r²SCAN run on DyCo(CN)6 [P63/mmc] (remark: without LO-TO splitting) finished: highest phonon wavenumber at q = 0 (without LO–TO splitting) = 2265 cm-1
r²SCAN+U run on BaMoSbO6 [P312] finished: mean on-site interatomic force constant (IFC) for Ba = 69 N/m, mean on-site interatomic force constant (IFC) for Mo = 552 N/m, mean on-site interatomic force constant (IFC) for Sb = 577 N/m, mean on-site interatomic force constant (IFC) for O = 214 N/m
r²SCAN run on LuCoC2 [Amm2] finished: room-temperature resistivity = 43.0 μΩ·cm
r²SCAN+rVV10 run on AgGaTe2 [I-42d] finished: mean on-site interatomic force constant (IFC) for Ag = 54 N/m, mean on-site interatomic force constant (IFC) for Ga = 124 N/m, mean on-site interatomic force constant (IFC) for Te = 120 N/m